DFT results

| crystal | symmetry | case | functional | result | experimental value |
|---|---|---|---|---|---|
| Ta4Nb2Al7 | R3m, no. 160 | - | SevenNet-l3i5 (machine-learned potential) | polycrystalline shear wave velocity 2.563 km s⁻¹; Debye temperature ΘD from the average sound velocity 336.7 K | - |
| Y5Zr3N8 | R-3m, no. 166 | neutral vacancy on the Zr sublattice (VZr), 32-atom cell | hybrid DFT (HSE06) | density of states within about 0.4 eV of the Fermi energy 0.107 states/eV per atom | - |
| ZnSnSb2 | I-42d, no. 122 | - | DFT (r2SCAN) | lattice parameter along the a axis 6.311 Å; c-axis length 12.67 Å | a = 6.273, c = 12.546 Å (chalcopyrite, 298 K) |
| HfZrNb2N4 | P-6m2, no. 187 | C atom occupying a N lattice site (CN) (next to 3 Nb and 3 Zr), 1 in 16 | AM05 | density of states within about 0.4 eV of the Fermi energy 0.375 states/eV per atom | - |